DFT results

At the DFT-LDA level, Ca<sub>3</sub>Hf<sub>2</sub>SnN<sub>6</sub> in No. 12 (remark: doubtful: it includes the strain energy of another functional's geometry) shows a ΔE<sub>mix</sub> vs. R-3m CaHfN<sub>2</sub> and R-3m CaSnN<sub>2</sub> of 47.92 meV/atom.